| crystal | symmetry | case | method | remark | result | measured |
|---|---|---|---|---|---|---|
| orthorhombic W14TaZr | Cmmm | neutral W vacancy (site 3 of 6), supercell size: 32 atoms | DFT (r2SCAN) | - | average outward relaxation of the first-neighbor shell around the defect -0.046 Å; largest displacement magnitude among host-lattice atoms 0.148 Å | - |
| cubic ZnSr2SeO6 | Fm-3m | - | DFT (PBEsol) | - | formation enthalpy -1.9 eV atom⁻¹ | - |
| monoclinic GaZnAgSe3 | Cm | neutral Zn on the Ga site, supercell size: 36 atoms | hybrid DFT (HSE06) | - | calculated maximum bandgap in the neighbourhood of the Fermi energy 1.126 eV; calculated highest occupied to lowest unoccupied eigenvalue gap 0.000 eV | - |
| rhombohedral GaTa2C | R3m | - | rSCAN | - | density of states within about 0.4 eV of the Fermi energy 0.302 states/eV per atom | - |
| tetragonal Mo2Nb(001) surface | I4/mmm | 19.1 Å thin film | optPBE-vdW | - | density of states within about 0.2 eV of the Fermi energy 1.058 states/eV per atom | - |
| HfZrNb2N4 | P-1 | O substituting for N (next to 1 Hf, 3 Nb and 2 Zr), 1 in 16 | DFT (r2SCAN) | - | density of states within about 0.4 eV of the Fermi energy 0.245 states/eV per atom | - |
| rhombohedral Cu2Co3(10-11) surface | R-3m | 8.5 Å thin film | r2SCAN+rVV10 | doubtful: it includes the strain energy of another functional's geometry | surface formation energy 2.6 J/m^2 | - |
| rhombohedral Mo3S3I | R-3 | neutral interstitial S, supercell size: 28 atoms | DFT (PBEsol) | - | density of states within about 0.4 eV of the Fermi energy 0.455 states/eV per atom | - |
| orthorhombic Ir4WV3 | Imm2 | - | HISS | doubtful: it includes the strain energy of another functional's geometry | enthalpy of mixing ΔH_mix from the Cmmm end members VIr and WIr -0.533 meV per atom | - |
| orthorhombic Cu4TeSe5 | Pmmn | - | r2SCAN+rVV10 | - | density of states within about 0.4 eV of the Fermi energy 0.562 states/eV per atom | - |
| CdZn2STe2 | P3m1 | (11-20) surface, 4.2 Å film | DFT (PBEsol) | - | E_vac − E_CBM 3.3 eV | - |
| Al2Ni2PtRu | - | thin (110)-oriented layer, thickness ≈ 8 Å | optPBE-vdW | - | density of states within about 0.2 eV of the Fermi energy 0.756 states/eV per atom | - |
| trigonal SnW2TaS8 | P3m1 | neutral Ta on the W site (site 2 of 2), supercell size: 36 atoms | hybrid DFT (HSE06) | - | density of states within about 0.4 eV of the Fermi energy 0.236 states/eV per atom | - |
| monoclinic Mo2WTaSe8 | Cm | neutral Se vacancy (site 8 of 8), 24-atom simulation cell, with respect to the elemental phases | hybrid DFT (HSE06) | doubtful: it includes the strain energy of another functional's geometry | E_form 2.8 eV | - |
| triclinic Sn3Ag2GeTe6 | P-1 | neutral O interstitial, supercell size: 36 atoms | SOGGA | - | density of states within about 0.4 eV of the Fermi energy 0.350 states/eV per atom | - |
| orthorhombic LiInTe2 (lithium indium telluride) | Pnnm | - | DFT (r2SCAN) | - | calculated E_gap 0.5 eV | LiInTe2 (chalcopyrite, I-42d): band gap 1.46 eV |
| monoclinic RuSe2 (ruthenium diselenide) | C2/m | free-standing 2D crystal, 1-layer-thick film | r2SCAN+D3(BJ) | - | E_vac − E_CBM 4.5 eV | - |
| BiBr3 | P21/c | sheet, 2 layers | rev-vdW-DF2 | - | E_vac − E_CBM 4.5 eV | - |
| ZrTi6Sn3Si | R3m | - | DFT (r2SCAN) | - | density of states within about 0.4 eV of the Fermi energy 0.860 states/eV per atom; enthalpy of mixing ΔH_mix from the R-3m end members ZrTi6Sn4 and ZrTi6Si4 -14.85 meV per atom | - |
| K2NaGaH6 | Fm-3m | - | hybrid DFT (HSE06) | - | mass density 2.206 g/cm^3; average nearest-neighbor distance 2.051 Å; length of lattice vector a 8.107 Å; average distance from K to its 6 nearest neighbors 2.877 Å; average distance from Na to its 6 nearest neighbors 2.270 Å | - |
| monoclinic Sn8In4Cu2AuPd | C2/m | - | DFT (PBEsol) | - | formation enthalpy 0.0 eV atom⁻¹ | - |
| orthorhombic CoRh2W | Ama2 | - | PET-OMat-S (machine-learned potential) | - | Hill-averaged shear modulus GH 133.9 GPa; Young's modulus (Voigt–Reuss–Hill average) 344.1 GPa; polycrystalline Poisson's ratio ν (Hill average) 0.285; polycrystalline longitudinal sound velocity 5.690 km/s; transverse wave speed cT in a polycrystalline solid 3.120 km/s; θD^el 434.5 K | - |
| tetragonal Nb4TaCN4 | I4mm | neutral N vacancy (site 4 of 4), supercell size: 50 atoms | hybrid DFT (HSE06) | doubtful: the average over energy may be far from the value at the Fermi level itself, and can even change the other way | density of states within about 0.4 eV of the Fermi energy 0.291 states/eV per atom | - |
| Ga3Pt2Sc3 | - | thin (10-10)-oriented layer, around 12 Å in thickness, indices relative to the ordered structure's axes, outermost Pt exchanged for Ni | BEEF-vdW | - | vacuum work function 3.7 eV | - |